Within r²SCAN, Co on Ga's site in zinc-blende GaP (F-43m) (charge -1, 3 unpaired electrons) is found to have a nearest-neighbor Co–P distance (4 P atoms) of 2.28 Å and a k_stretch(Co–P) for the 4 nearest P atoms of 5.8 eV/Å².